Calculated properties

| formula | symmetry | theory | Δn at 193 nm (HSE06 bands) | index of refraction at λ = 193 nm (HSE06) |
|---|---|---|---|---|
| scheelite-type lithium scandium tetrafluoride | - | HSE | 0.008 | 1.62 |
| elpasolite K2NaScF6 | Fm-3m | HSE | 0.000 | 1.49 |
| K3MoF6 | Fm-3m | HSE | 0.000 | 1.52 |
| TlMoF4 | C2/c, #15 | HSE | 0.389 | 2.01 |
| RbCo3O6 | C2/m, #12 | HSE | 0.176 | 1.63 |
| SnVO4 | Cmmm, #65 | HSE | 0.279 | 2.24 |
| caesium chromate | Pnma, #62 | HSE | 0.098 | 2.00 |
| FeOF | P42/m | HSE | 0.004 | 1.79 |